O interstitial in amorphous InGaZnO4, site with a peroxide configuration at q = 0, O–Ga = 1.91 Å and O–In = 2.63 Å on one O, O–In = 2.17 and 2.24 Å on the other
functional: DD-PBE0
remark: a learned potential made the glass; not checked against measurements, and a related check on crystals missed; a single hole may be bound too weakly; one site in one model; includes a lasting rearrangement of the glass; a lower form of another sort isn't counted
effective two-electron correlation energy (U_eff): -1.18 eV

self-trapped hole center in the peroxide configuration (q = +2) in amorphous In-Ga-Zn oxide (3:1:1 cation ratio), within a few Å of an O site at E_V, original bond distances 1.93 Å (Zn–O) and 2.15/2.22/2.26 Å (In–O)
functional: HSE06 hybrid DFT
remark: a learned potential made the glass; not checked against measurements, and a related check on crystals missed; a single hole may be bound too weakly; one site in one model; includes a lasting rearrangement of the glass
effective two-electron correlation energy (U_eff): -1.18 eV

one Si atom replacing C in the vicinity of the SiO2/4H-SiC(11-20) interface, in 4H-SiC, 2.0 Å from interface 2, site coordinated by 4 Si
functional: HSE06 hybrid DFT
remark: one site in one model; includes a wider rearrangement of the stack; not converged with the cell's size; its depth differs with its charge; this method missed its lab check
effective electron correlation energy, U_eff, of the defect in charge state +1: -0.73 eV

interstitial H near the interface of SiO2 on Si(001) under 1.5% biaxial compression, distance to interface 1 = 5.7 Å, in a-SiO2, CN(O) = 1 at q = +1, CN(Si) = 1 at q = -1
functional: HSE06 hybrid DFT
remark: one site in one model; this method missed its lab check
effective electron correlation energy, U_eff, of the defect in charge state 0: -1.33 eV

O_i defect in amorphous In-Ga-Zn oxide, cation ratio In:Ga:Zn = 2:3:1, at a site where it rests at charge 0 as a peroxide ion, with O bonded to Ga at 2.11 Å, In at 2.20 Å, In at 2.54 Å, and O bonded to Ga at 2.16 Å, In at 2.17 Å, In at 2.48 Å
functional: HISS
remark: a learned potential made the glass; not checked against measurements, and a related check on crystals missed; a single hole may be bound too weakly; one site in one model; includes a lasting rearrangement of the glass; a lower form of another sort isn't counted
effective two-electron correlation energy (U_eff): -0.79 eV

an O vacancy near the interface of amorphous Al2O3 on amorphous SiO2, 0.5 Å into the amorphous SiO2 from interface 1, at a site bonded to 1 Al + 1 Si
functional: TASK
remark: one site in one model; the same calculation in HSE06 missed its lab check
effective electron correlation energy, U_eff, of the defect in charge state +1: -0.79 eV

SiO2/GaN(1-100) interface with a nearby nitrogen vacancy, distance into GaN from interface 2: 0.6 Å, first coordination shell of 3 Ga and 1 Si
functional: HSE06 hybrid DFT
remark: one site in one model; the defect moves or rebonds away from this site; includes a wider rearrangement of the stack; not converged with the cell's size; this method missed its lab check
effective electron correlation energy, U_eff, of the defect in charge state +2: -0.59 eV
effective electron correlation energy, U_eff, of the defect in charge state +1: 2.16 eV

an O vacancy near the interface of amorphous HfO2 on amorphous InGaZn4O7, 4.0 Å into the amorphous InGaZn4O7 from interface 2, at a site bonded to 1 Ga + 2 Zn
functional: HISS
remark: one site in one model; includes a wider rearrangement of the stack; not converged with the cell's size; a lower structure may be missing; the same calculation in HSE06 missed its lab check
effective electron correlation energy, U_eff, of the defect in charge state +1: -1.10 eV

interstitial O in amorphous Ga-Zn oxide (Ga:Zn = 2:1), at a site where it rests at charge 0 as a peroxide ion, with O bonded to Ga at 1.89 Å, Zn at 2.22 Å, and O bonded to Ga at 1.86 Å, Zn at 2.05 Å
functional: HSE06 (relaxed in HSE06)
remark: a learned potential made the glass; not checked against measurements, and a related check on crystals missed; one site in one model
effective two-electron correlation energy (U_eff): -0.62 eV

self-trapped holes (a peroxide at charge +2) in amorphous In-Ga-Zn oxide (In:Ga:Zn = 5:1:6), on atoms within a few Å of an O site at the top of the valence band, originally bonded to Zn at 1.96 Å, Zn at 1.98 Å, Zn at 2.00 Å, In at 2.15 Å
functional: r2SCAN meta-GGA
remark: a learned potential made the glass; not checked against measurements, and a related check on crystals missed; a single hole may be bound too weakly; one site in one model; includes a lasting rearrangement of the glass; a lower form of another sort isn't counted; the holes would rather be in the valence band
effective two-electron correlation energy (U_eff): -0.76 eV

interstitial O in amorphous In-Zn oxide (In:Zn = 1:1), mean over sites
functional: HSE06 (relaxed in HSE06)
remark: a learned potential made the glass; not checked against measurements, and a related check on crystals missed; the sites that gave a value needn't be typical
effective two-electron correlation energy (U_eff): -0.76 eV

self-trapped holes (a peroxide at charge +2) in amorphous In-Ga-Zn oxide (In:Ga:Zn = 4:1:1), on atoms within a few Å of an O site at the top of the valence band, originally bonded to Zn at 1.91 Å, Zn at 1.91 Å, In at 2.12 Å
functional: HSE06 hybrid DFT
remark: a learned potential made the glass; not checked against measurements, and a related check on crystals missed; a single hole may be bound too weakly; one site in one model
effective two-electron correlation energy (U_eff): -0.61 eV